{"formula": "Ti₂AlC", "sg": "No. 194", "case": "Ga_Al", "xc": "DFT-r2SCAN", "remark": "not checked against measurements", "solution energy (against bulk Ga and bulk Al) [eV]": -0.19}
{"formula": "W₂C (tungsten semicarbide)", "sg": "No. 162", "case": "Mnᵢ", "xc": "PBEsol on r2SCAN geometries", "remark": "not checked against measurements", "solution energy (against bulk Mn) [eV]": 3.80}
{"formula": "MoSi2", "sg": "I4/mmm", "case": "interstitial Os", "xc": "optB86b-vdW on r2SCAN geometries", "remark": "not checked against measurements; may not be converged with the cell's size", "solution energy (against bulk Os) [eV]": 6.03}
{"formula": "Zn_i in amorphous Ir₄₅Ta₅₅", "case": "geometry-optimized from the largest cavities, site average", "xc": "DFT-r2SCAN", "remark": "not checked against measurements; a learned potential made the glass", "solution energy (against bulk Zn) [eV]": 0.20}